DFT results

4H-SiC(0001) with bilayer-height steps and H termination away from the reaction site, reaction Cl* + H* → HCl(g) (recombinative desorption) at an atom of a step's edge and the lower terrace's nearest (C-Cl and Si-H), surface supercell of 2.62 nm² by RPBE//r2SCAN+rVV10 (remark: r2SCAN+rVV10 missed its lab check on barriers) => activation barrier 2.16 eV, reverse barrier (from an intermediate) 0.28 eV, overall barrier (largest rise from any state to a later one, desorption included) 2.16 eV
silicon at the [11̄0] tilt Σ3 (111) symmetric coincidence-site-lattice grain boundary in BCC W, 0.70 nm² per solute atom by r2SCAN meta-GGA (remark: only its sign was checked against measurements) => Rice-Wang change in the work of separation per solute atom (negative if embrittling) (solute left where the cleavage finds it) -0.50 eV, change in the work of separation per area (solute left where the cleavage finds it) -0.12 J/m²
an isolated pair of neutral Br and Sr atoms, lowest electronic state found, spin-unrestricted by scalar-relativistic PBE0 (remark: unlike r2SCAN's) => net number of unpaired spins (1.3 Å apart) 1
baddeleyite (ZrO₂), Si dopant on a Zr site neighboring interstitial F (Si_Zr–Fᵢ), charge -1, atom: F with 1 Si at 1.54 Å, part of the defect by r2SCAN meta-GGA => Bader charge of F (ground state) -0.87 e
SiGe:P (F-43m, [P] = 1.5×10²¹ cm⁻³, 6.25% of the Ge sublattice), ordered-alloy model without spin-orbit coupling, periodic arrangement of neutral dopant atoms, undoped bulk r2SCAN cell dimensions by HSE06 on r2SCAN geometries (remark: not checked against measurements) => Fermi level above the conduction band edge (undoped host with as many electrons in rigid bands) 0.370 eV, density of states at the Fermi level (undoped host with as many electrons in rigid bands) 6.8e+21 per eV per cm³
reaction Ru(EtCp)2* → Ru(EtCp)* + (EtCp)* on Ru(0001) precovered with 10.1 H per nm², A = 1.59 nm² by rev-vdW-DF2 (remark: this method missed its lab check on clean surfaces' barriers; the search may have missed a lower arrangement of the layer; the clean surface's value is doubtful; DFT didn't follow the whole path) => energy of the transition state less that on the clean surface, both relative to the gas 0.04 eV
diamond-cubic Ge (Fd-3m), N on Ge's site next to P on Ge's site, at the measured lattice, charge 0, atom: P with 3 Ge at 2.36 Å, part of the defect by PBEsol ΔSCF on r2SCAN geometries (remark: such values missed their lab check, which had only other elements; one k-point can split like atoms by about 0.3 eV; less sure, as charge may have moved towards the hole) => core-level P 2p binding-energy shift (relative to P on Ge's site at charge +1) -1.10 eV
amorphous indium gallium oxide with an atomic In:Ga ratio of 2:1, In atom (bonded to 6 O; 3.64 Å from the defect) at an O vacancy (charge +2; the missing O was bonded to 2 In and 2 Ga; nearest metals Ga at 2.2 Å, In at 2.6 Å, In at 2.7 Å, Ga at 2.7 Å and Ga at 3.4 Å) by LAK on r2SCAN geometries (remark: such values missed their lab check, which had only other elements; a learned potential made the glass) => quadrupole coupling C_Q of ¹¹⁵In -209 MHz
CsCl-type ScRu by r2SCAN with spin–orbit coupling (remark: not checked against measurements) => ballistic conductance per area (across the (001) plane) 1.03 ×10¹⁵ S/m², ballistic conductance per area (across the (110) plane) 1.15 ×10¹⁵ S/m², ballistic conductance per area (across the (111) plane) 1.20 ×10¹⁵ S/m², ballistic conductance per area (mean over all planes) 1.13 ×10¹⁵ S/m²
Si(110) terminated with 1 ML H (one per top Si atom) and loaded with 0.8 HF/nm², reaction HF(g) → HF(surface, split or whole), cell area 1.25 nm² by rev-vdW-DF2//r2SCAN+rVV10 (remark: r2SCAN+rVV10 missed its lab check on metals; a rebuilt layer, which a real surface needn't reach) => mean reaction energy (from zero up to this coverage) -0.66 eV
gaseous WO2Cl2, 10 Pa mixed with 100 Pa of N₂ by unimolecular rate theory on ωB97M-V//PBE0-D3(BJ) (remark: this method missed its lab check on main-group rates) => log10 of an upper bound on the total one-step unimolecular decomposition rate in s⁻¹ (100 °C) -44.2, log10 of an upper bound on the total one-step unimolecular decomposition rate in s⁻¹ (200 °C) -31.6, log10 of an upper bound on the total one-step unimolecular decomposition rate in s⁻¹ (300 °C) -23.5, log10 of an upper bound on the total one-step unimolecular decomposition rate in s⁻¹ (400 °C) -17.9
InGaZnO4 (P2/m), Si on Ga's site next to a vacancy of Zn, Ga and Zn ordered in rows, charge 0, spin 1/2, about C1 symmetry, nucleus: Ga with 5 O at 1.87 to 2.18 Å, 1.89 Å from the atom with the most spin by r2SCAN on HSE06 geometries (remark: this charge is never the stable one) => quadrupole coupling eQVzz/h of ⁶⁹Ga -10.2 MHz, net spin on the atom (in its Voronoi cell) -0.009 electrons
amorphous Ta₂O₅ surface model (OH coverage = 4.7 nm⁻²), band of the bend of OH bonded to Ta (the 2nd highest in wavenumber of 3 such; 2 modes per cell), simulation cell of 1.3 nm² by r2SCAN+rVV10 (remark: such values missed their lab check in r2SCAN+rVV10; one small patch, and a learned potential made the glass) => harmonic wavenumber of the band's lowest mode 606 cm-1, harmonic wavenumber of the band's highest mode 620 cm-1, harmonic wavenumber (as seen by a field normal to the surface) 607 cm-1, harmonic wavenumber (as seen by a field parallel to the surface) 616 cm-1
peroxide O-O bond arising from self-trapping of holes (net charge +2) in amorphous In-Ga-Zn-O with [In]:[Ga]:[Zn] = 10:1:1, localized within a few Å of an O site at the valence band maximum, originally coordinated by one Zn (1.91 Å) and two In (2.09, 2.11 Å) by HSE06 hybrid DFT (remark: a learned potential made the glass; not checked against measurements, and a related check on crystals missed; a single hole may be bound too weakly; one site in one model; a lower form of another sort isn't counted) => effective correlation energy U -0.81 eV
bare Cu(111), Hf(NO3)4 adsorbed on a full inhibitor layer of acetylacetone (enol) (bound by Hacac → C5H7O2* + ½ H2; 2.7 per nm²), 1.48 nm² cell by r2SCAN+rVV10 (remark: the inhibitors move aside, over an unknown barrier) => shortest distance from the molecule's O to the surface's Cu 2.04 Å, shortest distance from the molecule's N to the surface's Cu 2.00 Å, height of the precursor's Hf above the undisturbed layer's top heavy atom 0.8 Å, net Bader charge of the adsorbed molecule -1.51 e
the first transition state in the aqueous cleavage of the B-O bond of B(OH)2-OSi(OH)3 (a cluster model of borosilicate glass) by water, 3 further explicit waters, in pure water, associative path; at this point: B-O forms by B3LYP-D4/C-PCM => B-O distance (bond to the leaving group) 1.395 Å, magnitude of the imaginary frequency 230 cm-1, B-O distance (forming bond) 2.007 Å, angle between the forming bond and the bond to the leaving group 101 degrees
interstitial O near the interface of amorphous Al2O3 on amorphous InGaZnO4, 5.0 Å into the amorphous Al2O3 from interface 2, bonded to 2 Al + 1 O at charge 0, bonded to 3 Al at charge -2 by r2SCAN meta-GGA (remark: one site in one model; shallow levels aren't counted) => stable charge with the Fermi level at the VBM of amorphous InGaZnO4 0.00 e, stable charge with the Fermi level at the CBM of amorphous InGaZnO4 -2 e
unsupported (100) thin film of β-phase (C2/m) Ga₂O₃ with a thickness of 6 cation layers, indices based on a 12.2 × 3.0 × 5.8 Å unit cell, 2×1 supercell, coverage of 2 NH₃ per 35 Å² on each side by one-shot HSE06 on r2SCAN+rVV10 orbitals and geometries (remark: this method missed its lab check; some molecules are loosely bound and turn easily; sensitive to the arrangement of H; the k-mesh can miss a band edge) => ionisation energy (from the bulk band edge, mean of both faces) 6.04 eV
the gas-phase reaction Si(OCH3)3(CH2CH2CH3) + Si(NH2)4 → Si(NH2)(OCH3)2(CH2CH2CH3) + Si(NH2)3(OCH3), second reactant: a molecular model of an amino group; surface modeled: silicon nitride by ωB97M-V//ωB97X-D3(BJ) (remark: not checked against measurements; a lower saddle may exist) => transition-state enthalpy at 298 K (relative to the separated reactants, singlet path, step 1 of 2) 66.7 kJ/mol
gaseous GaCl3(SMe2), name: trichloro(dimethyl sulfide)gallium by ωB97M-V without VV10//ωB97X-D3(BJ) => dipole moment 6.34 D
Sc- and V-codoped o-ZrO₂ (Pca2₁), Sc at 6.25% and V at 6.25% of the cation sublattice, fully relaxed (zero stress), one Zr₂₈Sc₂V₂O₆₄ SQS realization, single ferroelectric domain, Voigt axes 1 ∥ long lattice vector and 3 ∥ P counted from fluorite by r2SCAN+rVV10 (remark: not checked against measurements) => elastic constant C44 73 GPa, elastic constant C55 55 GPa, elastic constant C66 90 GPa
the reaction CH3CH(CH3)CH3* → CH3C(CH3)CH3* + H* on Al-terminated RuAl(100) by harmonic transition-state theory on optB88-vdW//rev-vdW-DF2 (remark: the same calculation in rev-vdW-DF2 missed its lab check on barriers) => log10 of the forward rate constant in s⁻¹ (200 °C) -4.1, log10 of the forward rate constant in s⁻¹ (300 °C) -1.4, log10 of the forward rate constant in s⁻¹ (400 °C) 0.6, log10 of the backward rate constant in s⁻¹ (300 °C, per site at unit coverages) -0.6, log10 of the reaction probability per collision from the gas (300 °C) -12.8
wurtzite AlN (P63mc), B on Al's site next to a vacancy of N, in its lowest form at each charge by HSE06 hybrid DFT (remark: not checked against measurements) => transition level above valence band (0/-1) 4.76 eV, pressure coefficient of the transition level's height above the valence band (0/-1) 36 meV/GPa, pressure coefficient of the transition level's depth below the conduction band (0/-1) 8 meV/GPa
one Li atom on suspended single-layer 1H-MoSe₂ with one O substituting for Se on the upper side, deposited from above, final relaxed position by r2SCAN+rVV10 (remark: this method missed its lab check) => height above the sheet's mid-plane 2.67 Å
gas-phase reaction Hf(MeCp)Et3 → Hf(MeCp)HEt2 + C2H4 by ωB97M-V => magnitude of the transition state's imaginary frequency 220 cm-1, C-H distance in the transition state (breaking bond) 1.881 Å, Hf-C distance in the transition state (breaking bond) 2.546 Å, Hf-H distance in the transition state (forming bond) 1.883 Å
gas-phase dissociative ionization e⁻ + SnMe3(OAc) → SnMe3⁺ + OAc + 2 e⁻ by B2GP-PLYP-D3(BJ)//ωB97X-D3(BJ) (remark: not checked against measurements) => thermochemical threshold energy at 0 K 10.44 eV
an extra Ca atom in amorphous SiO2, charge +2, Fermi level at mid-gap, mean over cells' lowest sites by HSE06 on r2SCAN geometries (remark: not checked against measurements; a learned potential made the glass) => solution energy (against a free Ca atom) -4.09 eV
Mo₃Al (Pm3̄n, no. 223), random distribution of molybdenum vacancies, 12.0 defects per 100 lattice sites, i.e. 16% of the Mo sublattice, static lattice, directionally averaged by LDA + Kubo-Greenwood on PBEsol geometries (remark: not checked against measurements) => residual resistivity 153 μΩ cm, residual resistivity per defect concentration 13 μΩ cm per % of sites
LaRh (Cmcm, no. 63), r2SCAN-relaxed structure, a < c < b by r2SCAN with spin–orbit coupling => ballistic conductance per area (across the (001) plane) 0.289 ×10¹⁵ S/m², ballistic conductance per area (across the (100) plane) 0.241 ×10¹⁵ S/m², ballistic conductance per area (across the (010) plane) 0.185 ×10¹⁵ S/m², ballistic conductance per area (across the (110) plane) 0.238 ×10¹⁵ S/m², ballistic conductance per area (across the (101) plane) 0.265 ×10¹⁵ S/m², ballistic conductance per area (across the (011) plane) 0.287 ×10¹⁵ S/m²
HF attack on an InCl₂(H₂O)-AsH₂ cluster representing InAs with In–As bond rupture in aqueous medium, extra explicit waters: 3, etchant: 1 M, path: new group binds to the metal first by ωB97M-V/C-PCM//B3LYP-D4 (remark: this method missed its lab check; the metal has fewer neighbors than in many solids, so may react far more easily than its film; the metal may hold too few waters; ωB97M-V's barriers on metals are below measured ones) => Gibbs energy barrier at 25 °C (largest rise from the reactants or any minimum reached first) 85.7 kJ/mol, log10 of the Eyring rate per bond in s⁻¹ (25 °C, 1 mol/L of etchant) -2.2
gaseous CFBr2I, name: dibromofluoroiodomethane by ωB97M-V without VV10//ωB97X-D3(BJ) => dipole moment 0.73 D
β-Si3N4(0001) with 6.0 NH2 and 6.0 NH per nm², band of the Si-H stretch of SiH3 bonded to N (2 modes per cell) at the reacting site after the step N-H* + SiH3(NiPr2) → N-SiH3* + HNiPr2, 1.5 nm² cell by rev-vdW-DF2 (remark: not checked against measurements; the product may have lower forms) => infrared intensity (per cell, field normal to the surface) 56 km/mol